DFT results

1. SrAg2SiTe4 (space group #121): HSE06 calculated band gap 0.57 eV
2. Co4Fe2VTi (space group #123): r2SCAN formation energy from the elements -0.23 eV/atom